r²SCAN+rVV10 with HSE06 band edges gives I4/m Nb5Se4(100) on Fm-3m GeTe(110) (remark: this method failed a lab check: a barrier's change between two metals on one substrate) an electron injection barrier of 0.02 eV and a hole injection barrier of 0.26 eV.
r²SCAN+rVV10 with HSE06 band edges gives cubic InP (110) grown on orthorhombic Zn2SnO4 (010) [spinel (110)] a ΔEv (InP relative to Zn2SnO4) of 1.58 eV and a ΔEc (InP relative to Zn2SnO4) of 0.14 eV.